Simulation summary

RbNaPtF6 (P312), neutral F vacancy, 27-atom cell | MS-B86bl | total spin magnetic moment of the cell 1 Bohr magnetons | maximum local spin moment 0.605 Bohr magnetons
Sc4Rh2Ga (R-3m), (0001) surface, 21.8 Å film | DFT-HSE06 (remark: doubtful: it includes the strain energy of another functional's geometry) | surface energy 1.1 J/m²
Y<sub>3</sub>Sc<sub>2</sub> (#166) | DFT-PBEsol | softest optical mode frequency at q = 0 (negative if unstable) 50.14 1/cm
Sc<sub>5</sub>Pt<sub>4</sub>Zn (#123), (110) slab, 9.4 Å thick | DFT-r2SCAN | work function 3.7 eV
ScAg<sub>2</sub>InO<sub>4</sub> (#164), (11-20) slab, 8.1 Å thick | DFT-HSE06 | ionization energy 5.6 eV
VMo<sub>4</sub> (#12), (100) slab, 6.3 Å thick | DFT-r2SCAN | mean NN distance 2.539 Å | slab thickness d between the centres of the outermost atoms 4.713 Å | minimum atomic pair distance r<sub>min</sub> 2.500 Å
Zr<sub>3</sub>TiN<sub>4</sub> (#2), substitutional O on the N site (O<sub>N</sub>) (next to 1 Ti and 5 Zr), 1-in-16 replacement | DFT-PBEsol | energy of substitution -1.5 eV
TaSn<sub>2</sub>S<sub>4</sub>Se<sub>2</sub> (#164), substitutional Ga on the Sn site (Ga<sub>Sn</sub>), 1-in-8 replacement | PET-OMAD-S (machine-learned potential) (remark: doubtful: it includes the strain energy of another functional's geometry) | energy of substitution 0.2 eV
pyrite PtN<sub>2</sub>, substitutional W on the Pt site (W<sub>Pt</sub>), 1-in-8 replacement | r2SCAN-L | energy of substitution 0.8 eV
Hf<sub>4</sub>MoGe<sub>3</sub> (#140), (101) slab, 7.0 Å thick | DFT-HSE06 | work function 3.7 eV
NbPt<sub>3</sub>, (100) thin film, thickness ≈ 9 Å, Au substituted for the outermost Pt | WC | work function 5.0 eV
Nb<sub>3</sub>S<sub>4</sub> (#176) | r2SCAN+rVV10+SOC | electronic density of states near the Fermi level (within about 0.4 eV) 0.410 states/eV per atom